DFT results

With HSE06 on r2SCAN geometries, we obtain for an O atom (bonded to 1 In and 3 Zn at 1.89 to 2.17 Å) (the higher in coupling of 2 such) in a-InGaZnO4 cooled at a rate of 270 × 10¹² K/s (pristine, quenched model 8) (remark: such values missed their lab check; a learned potential made the glass) a ¹⁷O NMR quadrupolar coupling parameter C_Q of 3.73 MHz.
Calculations on the aqueous cleavage of the Si-O bond of Si(OH)3-OH by HF (3 further explicit waters, etchant at 1 mol/L, associative path) with LC-ωPBE-D3(BJ)/SMD//B3LYP-D4 (remark: this method missed its lab check) yield an activation free energy at 25 °C (largest rise from the reactants or any earlier minimum) of 68.7 kJ/mol and a log10 of the pseudo-first-order Eyring rate constant per bond in s⁻¹ at 25 °C and 1 mol/L etchant of 0.8.
Calculations on gaseous Ta(NtBu)Br2 (name: dibromo(tert-butylimido)tantalum) with binary-encounter-Bethe (BEB) theory on Hartree-Fock orbitals with an ωB97M-V threshold (remark: not checked against measurements; Hartree-Fock's electronic state may differ from DFT's) yield a maximum total EI cross section of 24.1 Å² and an electron energy E_max at peak ionization cross section of 70 eV.
Calculations on an O atom (bonded to 3 In and 1 Zn; 2.64 Å from the defect) at interstitial H (charge -1; as H on metal; nearest metals In at 1.9 Å, Zn at 1.9 Å, Zn at 2.4 Å, In at 2.5 Å and Ga at 3.2 Å) in amorphous In-Ga-Zn-O (In:Ga:Zn = 5:1:6) with LAK on r2SCAN geometries (remark: such values missed their lab check; a learned potential made the glass; usually not the lowest form at this charge; the sign means little, as η is near 1) yield a ¹⁷O NMR quadrupolar coupling parameter C_Q of -2.47 MHz.
With TASK on r2SCAN geometries, we obtain for C2/m β-Ga2O3 with 8.33% Ge-for-Ga substitution (3.2×10²¹ dopants per cm³) (periodic neutral impurity centers of C1h symmetry, 4 O in the first coordination shell, pristine r2SCAN lattice vectors, non-SOC calculation) (remark: the same calculation in HSE06 missed its lab check; another form is close in energy, and other methods may prefer it) a Drude optical mass parallel to a for the undoped host bands rigidly filled with the same number of conduction electrons of 0.648 m_0, a rigid-band optical effective mass of the undoped host along the b axis at the same electron density of 0.576 m_0 and a Drude optical mass along a × b for the undoped host bands rigidly filled with the same number of conduction electrons of 0.571 m_0.
Calculations on one He atom on free-standing monolayer h-BN with a four-atom hole (one N and its three neighbours) whose 6 rim atoms are replaced by O with r2SCAN+rVV10 yield a ZPE correction to the energy of the transition state for passing through, relative to the free gas of 0.034 eV.
With optB88-vdW//rev-vdW-DF2, we obtain for the reaction cyclo[CH2CH2CH2CH2CH2CH2]* → cyclo[CH2CH2CH2CH2CH2CH]* + H* on Si-terminated TiSi(210) (axes b < c < a) (remark: the same calculation in rev-vdW-DF2 missed its lab check) an ETS − EIS, with the adsorbed reactant as initial state of 1.21 eV and a transition-state energy relative to the gas-phase reactant of 0.52 eV.
With harmonic transition-state theory on optB88-vdW//rev-vdW-DF2, we obtain for the elementary step SiBr4* → SiBr3* + Br* over the silicon-terminated (021) facet of C49-phase TiSi2 (axis convention a < c < b) (remark: the same calculation in rev-vdW-DF2 missed its lab check on barriers) a log10 of the rate constant of the forward reaction in s⁻¹ at 200 °C of 10.8, a log10 of the rate constant of the forward reaction in s⁻¹ at 300 °C of 11.2, a log10 of the rate constant of the forward reaction in s⁻¹ at 400 °C of 11.5, a log10(k_rev/s⁻¹) at 300 °C, per site at unit coverages of -0.7 and a log10 of the reaction probability per gas-surface collision at 300 °C of -0.9.
Calculations on a single Cu adatom on W(110) with 0.25 ML Zn substituted into the top layer with transition-state theory on PBEsol with r2SCAN+rVV10's prefactor (remark: not checked against measurements; the added element's arrangement is assumed) yield a Γ_hop per path in the easiest direction at 25 °C of 5200 s⁻¹, a Γ_hop per path in the easiest direction at 100 °C of 260000 s⁻¹, a Γ_hop per path in the easiest direction at 250 °C of 2.2e+07 s⁻¹ and a Γ_hop per path in the easiest direction at 400 °C of 2.7e+08 s⁻¹.
Calculations on the reaction [C4H12NSi]* + Mo(cht)(CO)3 → [C4H12NSi]Mo(cht)(CO)2* + CO (Mo(cht)(CO)3 = tricarbonyl(cycloheptatriene)molybdenum) at a full inhibitor layer of bis(dimethylamino)dimethylsilane (bound by SiMe2(NMe2)2 + H* → SiC4H12N* + C2H7N; 2.1 per nm²) on amorphous SiO2 surface bearing 4.1 OH groups per nm² (in-plane cell area 1.45 nm²) with r2SCAN+rVV10 (remark: not checked against measurements; one patch of a glass that a learned potential made; the reference layer relaxed to a lower form; the slab has a lower form) yield a reaction energy to the adsorbed products, relative to the separated reactants of 0.61 eV and an overall energy change of reaction from isolated reactants to isolated products of 0.72 eV.
Calculations on cubic Ga2Au (space group Fm-3m) with LAK (remark: not checked against measurements) yield a ballistic-limit conductance per cross-sectional area, current crossing the (001) plane of 0.685 ×10¹⁵ S/m², a ballistic-limit conductance per cross-sectional area, current crossing the (110) plane of 0.678 ×10¹⁵ S/m², a ballistic-limit conductance per cross-sectional area, current crossing the (111) plane of 0.706 ×10¹⁵ S/m² and an average Sharvin conductance per unit area over all plane orientations of 0.690 ×10¹⁵ S/m².
With r2SCAN+rVV10//rev-vdW-DF2, we obtain for the CNC(CH3)NCHO adsorbate on Ir(111) (remark: the same calculation in rev-vdW-DF2 missed its lab check) a formation energy with CH4(g), NH3(g), H2O(g) and H2(g) as reference species of 5.07 eV.